According to r2SCAN, Ba2Si5N8 (1 0 0) (space group No. 31) has an ionization energy of 5.04 eV.
At the r2SCAN level, Ag4TeO5 (1 0 0) (space group No. 15) shows an ionization energy of 5.52 eV.
At the r2SCAN level, the (001) surface of ZrSnSe3 (space group Pnma) shows an ionization energy of 5.42 eV.
According to r2SCAN+U, LiNi2Fe3O4(BO3)2 (2 0 1) (space group No. 55) has an ionization energy of 5.44 eV.
According to r2SCAN+rVV10, the (110) surface of In2SnTe (space group I-42d) has an ionization energy of 4.67 eV.
At the r2SCAN level, Na2SrSn (0 1 1) (space group No. 59) shows an ionization energy of 2.43 eV.
At the r2SCAN+rVV10 level, Sr3As4O12Cl2 (0001) (space group No. 147) shows an ionization energy of 7.89 eV.
At the r2SCAN+U level, La4Cr4O11 (2 1 2) (space group No. 13) shows an ionization energy of 3.68 eV.